First-principles data

When SiGe₅N₈ in Pm is calculated with PBE, the computed band gap is 2.27 eV.

We ran PBE on LiTiPt₂ in Fm3̄m (remark: doubtful: it includes the strain energy of another functional's geometry) and found that its energy of formation is -0.78 eV/atom.

We ran PBE on CuScO₂ in R3̄m (with the lattice vectors of CuInO₂) and found that its lowest optical phonon at the zone centre (negative if imaginary) is 124.3 cm⁻¹.

When ZrSiC₂ in R3m is calculated with LDA, the volume is 13.0 Å³/atom.

When a sheet of InGaSe2 (+3% biaxial strain in its plane) is calculated with PBEsol, the electron affinity is 4.58 eV.

When Sc₂GaN₃ in C2/m is calculated with PBEsol, the mean electron mass is 0.31 m_e.

When Nb2O5 in Pmm2 (-0.8% biaxial strain in the (010) plane) is calculated with PBE, the computed smallest direct gap is 2.063 eV. When unstrained Nb2O5 (orthorhombic, Pbam) is measured, the band gap is 3.5 eV.

We ran PBEsol on CoPd₂Ni₃ in C2 (uniaxial strain ε = -2% along [001]) and found that its longest distance from Ni to its first shell of neighbours is 2.853 Å and its mean transverse strain is 0.790 %.